{"formula": "UPtO₄", "sg": "C2/m", "xc": "r²SCAN+D4", "wavenumber of the most intense Raman band in the region above 50 cm⁻¹ [cm^-1]": 789, "Raman efficiency of the most intense line above 50 cm⁻¹ [10⁻⁹ per cm and steradian]": 29902.5, "total Raman efficiency S_tot for shifts above 50 cm⁻¹ without LO lines [10⁻⁹ per cm and steradian]": 46945.3, "integrated intensity of the dominant Raman line normalised to the sum over all lines above 50 cm⁻¹ (LO lines excluded) [%]": 64, "maximum zone-center phonon frequency without the nonanalytic correction [cm^-1]": 789}
{"formula": "Al₂K₂Sb₂O₇", "sg": "R3̄m", "xc": "r2SCAN", "remark": "with a line 97% as strong at 527 cm⁻¹", "wavenumber of the most intense Raman band in the region above 50 cm⁻¹ [cm^-1]": 433}
{"formula": "LaLuS3", "sg": "Cmcm", "xc": "r2SCAN", "wavenumber of the most intense Raman band in the region above 50 cm⁻¹ [cm^-1]": 248, "Raman efficiency of the most intense line above 50 cm⁻¹ [10⁻⁹ per cm and steradian]": 320.9, "total Raman efficiency S_tot for shifts above 50 cm⁻¹ without LO lines [10⁻⁹ per cm and steradian]": 926.2, "area of the most intense Raman band as a percentage of the total spectral area [%]": 35, "maximum zone-center phonon frequency without the nonanalytic correction [cm^-1]": 352}
{"formula": "Bi₂YO₄Cl", "sg": "P4/mmm", "xc": "LDA", "wavenumber of the most intense Raman band in the region above 50 cm⁻¹ [cm^-1]": 128, "Raman efficiency of the most intense line above 50 cm⁻¹ [10⁻⁹ per cm and steradian]": 520.6, "total Raman efficiency S_tot for shifts above 50 cm⁻¹ without LO lines [10⁻⁹ per cm and steradian]": 1409.2, "integrated intensity of the dominant Raman line normalised to the sum over all lines above 50 cm⁻¹ (LO lines excluded) [%]": 37, "maximum zone-center phonon frequency without the nonanalytic correction [cm^-1]": 549}